- NiSi2 (space group Fm-3m), Li on Ni's site, rich limits set by the pure elements or spontaneous vacancies, ignoring other compounds: optB86b-vdW on r2SCAN geometries (remark: not checked against measurements) dissolution energy of Li from bulk Li (Ni-rich) 2.35 eV, dissolution energy of Li from bulk Li (Si-rich) 1.37 eV
- CHOH on Ru(0001) with 1.3 cod nm⁻² preadsorbed, 1.59 nm² cell, cod: 1,5-cyclooctadiene: r2SCAN+rVV10//rev-vdW-DF2 (remark: the same calculation in rev-vdW-DF2 missed its lab check on clean surfaces; an adsorbed state may be short-lived; the clean surface's cell may differ in width) E_ads − E_ads(clean surface), positive if weaker 0.23 eV